DFT results

NiCu<sub>2</sub> (I4/mmm, No. 139), +0.8% equibiaxial strain in (001) by MEAM (force field) -> atomic volume 11.6 Å³ per atom
Ga<sub>5</sub>AlN<sub>6</sub> (R3, No. 146) by GFN1-xTB (tight binding) -> K<sub>0</sub> 98 GPa
Pb<sub>3</sub>Sn<sub>2</sub>ZnS<sub>6</sub> (P4mm, No. 99), 1 GPa by r2SCAN meta-GGA -> unit-cell parameter a 4.111 Å, cell length c 17.33 Å, mass density 6.330 g/cm^3, mean nearest-neighbor separation 2.635 Å, minimum distance from Sn to its nearest neighbors 2.701 Å, first-shell Sn bond distance (max.) 2.908 Å
rock-salt BaSe (Fm-3m) by PBE+D3 -> E<sub>f</sub> -2.10 eV/atom; vs experiment: formation enthalpy = -89 kcal/mol (298.15 K)
ordered Ba<sub>0.75</sub>Ca<sub>0.25</sub> (Fm-3m, No. 225) by DFT-LDA (remark: doubtful: it includes the strain energy of another functional's geometry) -> E<sub>f</sub> 0.07 eV/atom
Hf<sub>2</sub>SnS<sub>5</sub>Se, two-dimensional crystal by DFT (PBE) -> mean nearest-neighbor separation 2.558 Å, vertical distance between the top and bottom atoms 3.282 Å, unit-cell parameter a 3.681 Å, lattice constant b 19.23 Å, mean distance between the tin site and the 6 closest atoms 2.626 Å
SnMoSe<sub>4</sub> (P-6m2, No. 187) by HSE06 hybrid DFT -> calculated E<sub>gap</sub> 0.00 eV
rock-salt LaS (Fm-3m), at 1.5 GPa by DFT (PBEsol) -> D(E) averaged from about 0.2 eV below to about 0.2 eV above E<sub>F</sub> 0.528 states/eV per atom, average Fermi velocity 7.454 10⁵ m/s, melting temperature T<sub>m</sub> 2848 K; vs experiment: LaS (Fm-3m) at ambient pressure: melting point = 2300 °C
WMoCSi (P3m1, No. 156) by MACE-MPA-0 (machine-learned potential) -> E<sub>f</sub> -0.06 eV/atom
KNaTiO<sub>3</sub> (C2/c, No. 15) by DFT (PBEsol) -> minimum distance from Na to its nearest neighbors 2.288 Å, first-shell Na bond distance (max.) 2.325 Å
YTaO4 (Pmma) by DFT (PBEsol) -> mass density 4.220 g/cm^3, mean nearest-neighbor separation 1.941 Å; vs experiment: YTaO4 (phase not stated): density = 7.5 g/cm³ (Nb-activated phosphor)
MgCd<sub>2</sub>Zn<sub>3</sub>O<sub>6</sub> (R3, No. 146) by HSE06@PBE -> calculated E<sub>gap</sub> 2.15 eV
AlBNSb (Pmm2, No. 25), 3 GPa by r2SCAN+D4 -> D(E) averaged from about 0.2 eV below to about 0.2 eV above E<sub>F</sub> 0.211 states/eV per atom
In<sub>4</sub>AlGaSe<sub>3</sub>S<sub>3</sub> (Cm, No. 8) by r2SCAN meta-GGA (remark: doubtful) -> electron effective mass 0.27 m_e
rock-salt LuTe (Fm-3m) by revPBE (remark: without LO-TO splitting) -> maximum zone-center phonon frequency (no LO-TO splitting) 139 cm^-1
tetragonal WSi<sub>2</sub>, uniaxial strain ∥ [110]: -2.4% by PET-OMAD-S (machine-learned potential) -> softest optical mode frequency at q = 0 (negative if unstable) 248.6 cm^-1